* BaEu4Sc (space group P4/mmm): PET-OMat-S (machine-learned potential) Hill-averaged shear modulus G_H 9.02 GPa, Hill-averaged Young's modulus 22.14 GPa, elastic tensor component C11 25.24 GPa, elastic tensor component C12 4.66 GPa, elastic tensor component C13 11.06 GPa, elastic tensor component C33 17.95 GPa
* Cd2Hg2MgSe5 (space group R3m, No. 160): PET-OMat-S (machine-learned potential) Hill-averaged shear modulus G_H 14.79 GPa, Hill-averaged Young's modulus 39.83 GPa, elastic tensor component C11 68.00 GPa, elastic tensor component C12 33.38 GPa, elastic tensor component C13 28.73 GPa, elastic tensor component C33 70.82 GPa
* Sr2AgCuAs2 (space group P-6m2): SevenNet-0 (machine-learned potential) Hill-averaged shear modulus G_H 20.75 GPa, Hill-averaged Young's modulus 54.98 GPa, elastic tensor component C11 96.80 GPa, elastic tensor component C12 56.32 GPa, elastic tensor component C13 30.89 GPa, elastic tensor component C33 63.39 GPa
* PdSiTi (space group P-62m, No. 189): MACE-MPA-0 (machine-learned potential) Hill-averaged shear modulus G_H 68.57 GPa, Hill-averaged Young's modulus 178.7 GPa, elastic tensor component C11 222.9 GPa, elastic tensor component C12 87.92 GPa, elastic tensor component C13 134.5 GPa, elastic tensor component C33 207.0 GPa
* Ba3SrSn2Te6 (space group Cm): r²SCAN Hill-averaged shear modulus G_H 17.83 GPa, Hill-averaged Young's modulus 44.45 GPa, frequency of the highest optical mode at Γ in the computed cell 135.9 cm^-1, formation energy referenced to the P-3m1 phases of Ba2SnTe3 and Sr2SnTe3 0.633 meV per atom, Poisson's ratio ν_H in the Hill approximation 0.247, longitudinal sound velocity v_l (polycrystalline) 3.171 km/s
* MgSiF6 (space group Fm-3m): LDA Hill-averaged shear modulus G_H 52.36 GPa, Hill-averaged Young's modulus 133.6 GPa, elastic tensor component C11 246.7 GPa, elastic tensor component C12 25.77 GPa, elastic tensor component C44 30.12 GPa
* Cd3HgSe2Te2 (space group Amm2, No. 38): GGA-PBEsol Hill-averaged shear modulus G_H 14.00 GPa, Hill-averaged Young's modulus 38.12 GPa, Poisson's ratio ν_H in the Hill approximation 0.362, longitudinal sound velocity v_l (polycrystalline) 3.195 km/s, speed of sound (shear waves, polycrystal) 1.488 km/s, Debye temperature from elastic constants 158.4 K
* Hf2P2SeTe (space group Imm2, No. 44): GGA-PBEsol Hill-averaged shear modulus G_H 80.46 GPa, Hill-averaged Young's modulus 195.5 GPa, Poisson's ratio ν_H in the Hill approximation 0.215, longitudinal sound velocity v_l (polycrystalline) 4.980 km/s, speed of sound (shear waves, polycrystal) 3.000 km/s, Debye temperature from elastic constants 367.8 K
* As2CuGa3Se2 (space group P-4m2, No. 115): r²SCAN Hill-averaged shear modulus G_H 38.58 GPa, Hill-averaged Young's modulus 98.05 GPa, elastic tensor component C11 133.2 GPa, elastic tensor component C12 27.36 GPa, elastic tensor component C13 53.66 GPa
* B2BaSe6Si (space group P1, No. 1): PET-MAD-S 1.6 (machine-learned potential) Hill-averaged shear modulus G_H 24.32 GPa, Hill-averaged Young's modulus 60.36 GPa, Poisson's ratio ν_H in the Hill approximation 0.241, longitudinal sound velocity v_l (polycrystalline) 3.846 km/s, speed of sound (shear waves, polycrystal) 2.246 km/s, Debye temperature from elastic constants 261.7 K
* CdS7SeZn7 (space group P3m1, No. 156): PET-OMAD-S (machine-learned potential) Hill-averaged shear modulus G_H 30.29 GPa, Hill-averaged Young's modulus 79.56 GPa, elastic tensor component C11 112.4 GPa, elastic tensor component C12 54.69 GPa, elastic tensor component C13 42.42 GPa, elastic tensor component C33 136.6 GPa
* CdHg2S3 (space group Cc, No. 9): Stillinger-Weber (force field) Hill-averaged shear modulus G_H 29.35 GPa, Hill-averaged Young's modulus 76.67 GPa, Poisson's ratio ν_H in the Hill approximation 0.306, longitudinal sound velocity v_l (polycrystalline) 3.947 km/s, speed of sound (shear waves, polycrystal) 2.086 km/s, Debye temperature from elastic constants 237.4 K
* Y2Zn (space group P4/mmm, No. 123): PET-MAD-S 1.6 (machine-learned potential) Hill-averaged shear modulus G_H 28.92 GPa, Hill-averaged Young's modulus 72.73 GPa, elastic tensor component C11 84.04 GPa, elastic tensor component C12 32.13 GPa, elastic tensor component C13 34.88 GPa, elastic tensor component C33 78.31 GPa
* V3W5 (space group Im-3m, No. 229): PET-MAD-S 1.6 (machine-learned potential) Hill-averaged shear modulus G_H 93.56 GPa, Hill-averaged Young's modulus 244.9 GPa, elastic tensor component C11 339.5 GPa, elastic tensor component C12 150.7 GPa, elastic tensor component C44 93.01 GPa, Poisson's ratio ν_H in the Hill approximation 0.309
* CuGa2Ru (space group P4/mmm, No. 123): PET-MAD-S 1.6 (machine-learned potential) Hill-averaged shear modulus G_H 48.35 GPa, Hill-averaged Young's modulus 131.3 GPa, elastic tensor component C11 264.4 GPa, elastic tensor component C12 80.57 GPa, elastic tensor component C13 118.0 GPa, elastic tensor component C33 227.8 GPa
* AuPtZn (space group I4mm, No. 107): PET-OMat-S (machine-learned potential) Hill-averaged shear modulus G_H 36.60 GPa, Hill-averaged Young's modulus 101.5 GPa, elastic tensor component C11 207.2 GPa, elastic tensor component C12 112.2 GPa, elastic tensor component C13 138.2 GPa, elastic tensor component C33 162.3 GPa
* C2Nb4PS (space group P-6m2, No. 187): SevenNet-l3i5 (machine-learned potential) Hill-averaged shear modulus G_H 68.03 GPa, Hill-averaged Young's modulus 180.6 GPa, elastic tensor component C11 253.8 GPa, elastic tensor component C12 114.7 GPa, elastic tensor component C13 144.1 GPa, elastic tensor component C33 257.9 GPa
* N3Nb2V4 (space group C2, No. 5): PET-OMat-S (machine-learned potential) Hill-averaged shear modulus G_H 104.9 GPa, Hill-averaged Young's modulus 275.6 GPa, frequency of the highest optical mode at Γ in the computed cell 687.0 cm^-1, formation energy referenced to the P-31m phases of Nb2N and V2N 56.46 meV per atom, Poisson's ratio ν_H in the Hill approximation 0.314, longitudinal sound velocity v_l (polycrystalline) 7.547 km/s
* BaO3Sn2 (space group C2/c, No. 15): PET-OMat-S (machine-learned potential) Hill-averaged shear modulus G_H 15.93 GPa, Hill-averaged Young's modulus 42.15 GPa, Poisson's ratio ν_H in the Hill approximation 0.323, longitudinal sound velocity v_l (polycrystalline) 3.361 km/s, speed of sound (shear waves, polycrystal) 1.720 km/s, Debye temperature from elastic constants 205.6 K
* P4Sr (space group P21/c, No. 14): PET-OMAD-S (machine-learned potential) Hill-averaged shear modulus G_H 17.78 GPa, Hill-averaged Young's modulus 46.89 GPa, Poisson's ratio ν_H in the Hill approximation 0.319, longitudinal sound velocity v_l (polycrystalline) 4.829 km/s, speed of sound (shear waves, polycrystal) 2.490 km/s, Debye temperature from elastic constants 285.8 K
* Bi2KNaZn2 (space group P4mm, No. 99): PET-MAD-S 1.6 (machine-learned potential) Hill-averaged shear modulus G_H 10.13 GPa, Hill-averaged Young's modulus 25.29 GPa, elastic tensor component C11 52.90 GPa, elastic tensor component C12 9.05 GPa, elastic tensor component C13 12.58 GPa, elastic tensor component C33 12.77 GPa
* Cu2RhTi (space group I4/mmm, No. 139): MACE-MPA-0 (machine-learned potential) Hill-averaged shear modulus G_H 69.97 GPa, Hill-averaged Young's modulus 186.9 GPa, elastic tensor component C11 248.1 GPa, elastic tensor component C12 200.0 GPa, elastic tensor component C13 138.8 GPa, elastic tensor component C33 256.6 GPa
* Ni2Sc2Te (space group P-6m2, No. 187): PET-OMat-S (machine-learned potential) Hill-averaged shear modulus G_H 21.09 GPa, Hill-averaged Young's modulus 58.42 GPa, elastic tensor component C11 108.3 GPa, elastic tensor component C12 85.37 GPa, elastic tensor component C13 63.88 GPa, elastic tensor component C33 120.2 GPa
* AsMgPPb (space group I212121, No. 24): PET-OMat-S (machine-learned potential) Hill-averaged shear modulus G_H 18.02 GPa, Hill-averaged Young's modulus 47.34 GPa, Poisson's ratio ν_H in the Hill approximation 0.313, longitudinal sound velocity v_l (polycrystalline) 3.680 km/s, speed of sound (shear waves, polycrystal) 1.919 km/s, Debye temperature from elastic constants 209.0 K
* Mn4Al3In (space group I4/mmm): MACE-MPA-0 (machine-learned potential) (remark: doubtful: it relaxed to a cell whose proportions differ from the given one's by over 8%) Hill-averaged shear modulus G_H 62.43 GPa, Hill-averaged Young's modulus 161.4 GPa, frequency of the highest optical mode at Γ in the computed cell 300.0 cm^-1, formation energy referenced to the P4/mmm phases of MnAl and MnIn 63.53 meV per atom, Poisson's ratio ν_H in the Hill approximation 0.293, longitudinal sound velocity v_l (polycrystalline) 5.962 km/s
* AlAs3In5P3 (space group P3m1, No. 156): PET-OMat-S (machine-learned potential) Hill-averaged shear modulus G_H 29.78 GPa, Hill-averaged Young's modulus 75.79 GPa, elastic tensor component C11 100.8 GPa, elastic tensor component C12 35.95 GPa, elastic tensor component C13 29.24 GPa, elastic tensor component C33 109.2 GPa
* CN5Ti6 (space group P-6m2, No. 187): PET-OMat-S (machine-learned potential) Hill-averaged shear modulus G_H 134.6 GPa, Hill-averaged Young's modulus 342.3 GPa, elastic tensor component C11 474.6 GPa, elastic tensor component C12 118.6 GPa, elastic tensor component C13 98.13 GPa, elastic tensor component C33 689.3 GPa
* Cd2HgS2Te (space group P3m1, No. 156): GGA-PBEsol Hill-averaged shear modulus G_H 14.81 GPa, Hill-averaged Young's modulus 40.55 GPa, elastic tensor component C11 76.00 GPa, elastic tensor component C12 41.24 GPa, elastic tensor component C13 36.32 GPa, elastic tensor component C33 84.95 GPa
* Br6Li2Ru (space group R-3, No. 148): rVV10 Hill-averaged shear modulus G_H 10.97 GPa, Hill-averaged Young's modulus 28.14 GPa, elastic tensor component C11 45.42 GPa, elastic tensor component C12 15.07 GPa, elastic tensor component C13 11.30 GPa, elastic tensor component C33 31.61 GPa
* Ir4Se3SF4 (space group R3m): PET-MAD-S 1.6+D3(BJ) (machine-learned potential) Hill-averaged shear modulus G_H 26.89 GPa, Hill-averaged Young's modulus 68.78 GPa, elastic tensor component C11 145.9 GPa, elastic tensor component C12 58.26 GPa, elastic tensor component C13 21.72 GPa, elastic tensor component C33 50.80 GPa
* Al5Pt (space group P-3m1, No. 164): PET-OMat-S (machine-learned potential) Hill-averaged shear modulus G_H 20.23 GPa, Hill-averaged Young's modulus 56.52 GPa, elastic tensor component C11 102.7 GPa, elastic tensor component C12 73.49 GPa, elastic tensor component C13 83.91 GPa, elastic tensor component C33 166.9 GPa
* AsIn4PSb2 (space group I-4, No. 82): GGA-PBEsol Hill-averaged shear modulus G_H 24.26 GPa, Hill-averaged Young's modulus 62.81 GPa, frequency of the highest optical mode at Γ in the computed cell 298.5 cm^-1, formation energy referenced to the I-42d phases of In2AsSb and In2PSb 0.734 meV per atom, Poisson's ratio ν_H in the Hill approximation 0.294, estimated Vickers hardness (empirical correlation) 3.664 GPa